Calculated properties

At the PBE level, Cr<sub>2</sub>MoO<sub>9</sub> (space group #65) (under 5 GPa pressure) (remark: doubtful) shows an electronic DOS in a window of about ±0.4 eV centered on the Fermi energy of 0.344 states/eV per atom.

At the LDA level, HfW<sub>2</sub>TiSi<sub>4</sub> (space group #6) shows an electronic DOS in a window of about ±0.4 eV centered on the Fermi energy of 0.575 states/eV per atom.

At the r²SCAN level, MnGa<sub>4</sub> (space group #229) (+2.4% biaxial strain parallel to (001), zero out-of-plane strain) (remark: doubtful) shows an electronic DOS in a window of about ±0.4 eV centered on the Fermi energy of 0.253 states/eV per atom and an elastic strain energy of 12.26 meV per atom.

At the PBE level, PdNiAg<sub>2</sub> (space group #47) (collinear AFM, moments changing sign from one (001) plane to the next) (remark: doubtful) shows an electronic DOS in a window of about ±0.4 eV centered on the Fermi energy of 0.956 states/eV per atom.

According to PBEsol, AgO2 (space group Fd-3m) (on the lattice of CuO2) (remark: doubtful) has an electronic DOS in a window of about ±0.4 eV centered on the Fermi energy of 1.021 states/eV per atom.

At the LAK level, HfRu<sub>2</sub>IrO<sub>8</sub> (space group #10) shows an electronic DOS in a window of about ±0.4 eV centered on the Fermi energy of 0.468 states/eV per atom.

According to PBE, La3Ir8Ag (space group R3m) (+1.5% biaxial strain in the (0001) plane, other dimensions held) has an electronic DOS in a window of about ±0.4 eV centered on the Fermi energy of 0.783 states/eV per atom.

At the r²SCAN level, PdCo<sub>2</sub>GeSi<sub>2</sub> (space group #99) (under 4 GPa pressure) (remark: doubtful) shows an electronic DOS in a window of about ±0.4 eV centered on the Fermi energy of 0.391 states/eV per atom and a spin polarization around the Fermi energy of -28.69 %.